CsRbO(11-20) in R3m (slab thickness = 4.1 Å) was studied in DFT-PBEsol, where its VBM depth below vacuum equals 2.1 eV. Within hybrid DFT (HSE06), a (100)-oriented surface of CoTeO3 (cobalt tellurite) in Pnma (slab thickness = 12.0 Å) (remark: not the ground state) is found to have a ⟨dNN⟩ of 1.939 Å, a height difference between the highest and lowest nuclei in the film of 10.88 Å and a minimum interatomic distance of 1.887 Å. Within DFT-PBEsol, LiInSi2O6(001) in C2/c (slab thickness = 10.1 Å) is found to have a theoretical band gap of 1.7 eV. NbMo4Cr(101) in P4/mmm (slab thickness = 11.8 Å) was studied in hybrid DFT (HSE06), where its density of states within about 0.2 eV of the Fermi energy equals 0.567 states/eV per atom. Neutral antisite Zn on the Ni sublattice (ZnNi) in NiZnGa in P42/mmc (24-atom supercell, elemental reference states) was studied in DFT-PBEsol, where its ΔEf equals 1.4 eV. Within SevenNet-0 (machine-learned potential), TiAuAl in Cmcm is found to have a bulk modulus B0 of 144 GPa. Within DFT-PBEsol, Li2InSbSe4 in I-4m2 (remark: doubtful: the cell and its end members may not have kept one structure) is found to have an energy relative to the composition-weighted average of LiInSe2 and LiSbSe2 in their I41/amd forms of 1.109 meV atom⁻¹. Within DFT (r2SCAN), Cu-site Mn (MnCu) in CuBC4N4 (copper(I) tetracyanoborate) in P-43m (1 out of 4) (remark: doubtful: the run may have ended in a false, metastable or unconverged electronic or spin state) is found to have a substitution energy of 0.0 eV. Within DFT (r2SCAN), Fe6GaSi in P4/mmm is found to have a net magnetic moment μ of 1.7 Bohr magnetons per atom. YScSb2(001) in Pmmn (slab thickness = 8.4 Å) was studied in DFT-PBEsol, where its density of states within about 0.2 eV of the Fermi energy equals 0.257 states/eV per atom. Within r²SCAN+D3(BJ)-ATM+SOC, Cd-site Ag (AgCd) (site 2 of 3) in Cd3Zn3SeTe5 in P1 (1 out of 6) (remark: doubtful: it includes the strain energy of another functional's geometry) is found to have a substitution energy of 1.3 eV. Neutral antisite S on the Se sublattice (SSe) (site 2 of 2) in La4IrSe2S in P2/m (32-site supercell) was studied in hybrid DFT (HSE06), where its density of states within about 0.4 eV of the Fermi energy equals 0.497 states/eV per atom.